* SnZrS4 (Imma): MACE-MPA-0 (machine-learned potential) softest optical mode frequency at q = 0 (negative if unstable) 50.44 cm^-1
* Ir3Sc4 (R-3m): PET-OMat-S (machine-learned potential) softest optical mode frequency at q = 0 (negative if unstable) 82.43 cm^-1
* Ni2W (P6/mmm): BEEF-vdW softest optical mode frequency at q = 0 (negative if unstable) 88.78 cm^-1
* Hg2CdS2Se (Cmc2_1): PBEsol softest optical mode frequency at q = 0 (negative if unstable) 25.22 cm^-1
* Ni3Pt2Fe3Mn2 (P4mm): PBEsol (remark: not the ground state) softest optical mode frequency at q = 0 (negative if unstable) 59.50 cm^-1
* AgRhTe4 (P2/m): PBEsol softest optical mode frequency at q = 0 (negative if unstable) 62.78 cm^-1
* Cu2Ni3Co (Pmn2_1): r2SCAN softest optical mode frequency at q = 0 (negative if unstable) 60.33 cm^-1
* SnZnY2 (P2_1/m): PET-OMat-S (machine-learned potential) softest optical mode frequency at q = 0 (negative if unstable) 62.53 cm^-1
* FeLiCs2Cl6 (Fm-3m): PBEsol (remark: not the ground state) softest optical mode frequency at q = 0 (negative if unstable) 56.61 cm^-1
* ZnRh2Mg2 (P4/mbm): PET-OMat-S (machine-learned potential) softest optical mode frequency at q = 0 (negative if unstable) 80.89 cm^-1
* PtSbSe (P3m1): PET-OMat-S (machine-learned potential) softest optical mode frequency at q = 0 (negative if unstable) 100.5 cm^-1
* Zn5Pd2Ir (I4/mmm): PBEsol softest optical mode frequency at q = 0 (negative if unstable) 88.81 cm^-1